Simulation summary

Ag₂Al in Cmmm, #65 by HSE06 hybrid DFT (remark: without LO-TO splitting) → highest phonon wavenumber at q = 0 (without LO–TO splitting) 231 1/cm
GaAl2BN4 in I-42m by DFT (PBEsol) (remark: without LO-TO splitting) → highest phonon wavenumber at q = 0 (without LO–TO splitting) 809 1/cm
MnFe2Pt in R-3m by r2SCAN meta-GGA (remark: not the ground state; without LO-TO splitting) → highest phonon wavenumber at q = 0 (without LO–TO splitting) 269 1/cm
LuIn₃GaN₅ in R3m, #160 by r2SCAN meta-GGA (remark: without LO-TO splitting) → highest phonon wavenumber at q = 0 (without LO–TO splitting) 672 1/cm
Ti4CoPd in P4/mmm by MACE-MPA-0 (machine-learned potential) (remark: without LO-TO splitting) → highest phonon wavenumber at q = 0 (without LO–TO splitting) 317 1/cm
AlTe in R3̄m, #166 by rev-vdW-DF2 (remark: without LO-TO splitting) → highest phonon wavenumber at q = 0 (without LO–TO splitting) 431 1/cm
PtAuBi₃ in P2₁/m, #11 by DFT (PBEsol) (remark: without LO-TO splitting) → highest phonon wavenumber at q = 0 (without LO–TO splitting) 140 1/cm
V₂AlC in R3̄m, #166 by DFT (PBEsol) (remark: without LO-TO splitting) → highest phonon wavenumber at q = 0 (without LO–TO splitting) 737 1/cm
CdI2-type VI₂ in P3̄m1, #164, +1.5% uniaxial strain along [1-100] by MACE-MPA-0+D3(BJ) (machine-learned potential) (remark: without LO-TO splitting) → highest phonon wavenumber at q = 0 (without LO–TO splitting) 212 1/cm
ZrPt₂Zn in P4/mmm, #123 by SevenNet-0 (machine-learned potential) (remark: without LO-TO splitting) → highest phonon wavenumber at q = 0 (without LO–TO splitting) 173 1/cm
SnSi3 in P-3m1, at 6 GPa by r2SCAN meta-GGA (remark: without LO-TO splitting) → highest phonon wavenumber at q = 0 (without LO–TO splitting) 510 1/cm
Mg₂Zn₂S₃Se in Pm, #6 by DFT (PBEsol) (remark: without LO-TO splitting) → highest phonon wavenumber at q = 0 (without LO–TO splitting) 352 1/cm
Zr₂Se in P6₃/mmc, #194 by MACE-MPA-0 (machine-learned potential) (remark: without LO-TO splitting) → highest phonon wavenumber at q = 0 (without LO–TO splitting) 196 1/cm
La₂Ni₃Ge in P6̄m2, #187 by HISS+SOC (remark: without LO-TO splitting) → highest phonon wavenumber at q = 0 (without LO–TO splitting) 227 1/cm
Ga₄AlN₅ in I4̄, #82 by r2SCAN meta-GGA (remark: without LO-TO splitting) → highest phonon wavenumber at q = 0 (without LO–TO splitting) 712 1/cm
V5Zn in Cmmm by HSE06 hybrid DFT (remark: without LO-TO splitting) → highest phonon wavenumber at q = 0 (without LO–TO splitting) 322 1/cm